DFT results

r2SCAN+rVV10 run on LaPdIn5 (P4/mmm) finished: volume per atom = 24.3 Å³ per atom
r2SCAN meta-GGA run on rhombohedral CdAlSbTe (R3m, #160) finished: D_calc = 5.04 g cm⁻³, energy above the lowest-energy combination of other phases = 18 meV atom⁻¹, cohesive energy of the solid = 2.77 eV/atom
r2SCAN meta-GGA run on HfNb2C3 (P-3m1) finished: D_calc = 9.52 g cm⁻³, energy above the lowest-energy combination of other phases = -3 meV atom⁻¹, cohesive energy of the solid = 7.81 eV/atom, density of states at the Fermi energy = 0.26 per eV per atom
r2SCAN+rVV10 run on orthorhombic Hg2CdS3 (Cmc21, #36), (310) face (remark: perhaps lowered by a distortion) finished: E_surf = 0.38 J/m2
the study of a defect (r2SCAN, against HSE06's band edges) run on tetragonal Al2SiTe (I-42d, #122), iron in an interstitial position finished: defect formation energy at mid-gap under the most favorable growth conditions = 2.69 eV, interstitial formation energy at mid-gap (elemental reference) = 1.70 eV
r2SCAN meta-GGA run on La3Lu2Ga3O12 (Ia-3d), (110) surface (remark: perhaps lowered by a distortion) finished: E_surf = 1.75 J/m2
HSEsol run on tetragonal Tl24Hg7SnBr40 (I-4m2, #119) finished: calculated band gap including spin-orbit coupling = 2.22 eV, D_calc = 6.97 g cm⁻³, energy above the lowest-energy combination of other phases = 29 meV atom⁻¹
r2SCAN meta-GGA run on monoclinic Cd15PdO8Te8 (C2, #5) finished: site magnetic moment (max.) = 0.77 μB, saturation magnetic polarisation Js = 0.00 T, energy by which FM order is favored over the best competing order = -20 meV per magnetic atom
r2SCAN meta-GGA run on triclinic Cu7FeSn4Se4S8 (P1, #1) finished: volume per atom = 21.4 Å³ per atom
r2SCAN meta-GGA run on triclinic Mg4Al3Os(HPO4)4(PO4)4·8H2O (P1, #1) finished: volume per atom = 9.8 Å³ per atom
RPBE run on trigonal PdAuSn2 (P-3m1, #164), (01-11) face finished: E_vac − EF = 4.29 eV
r2SCAN meta-GGA run on SrAg2SiS4 (I222) finished: calculated VBM–CBM gap = 1.16 eV; vs experiment: SrAg2SiS4 (tetragonal, I-42m): band gap 2.08 eV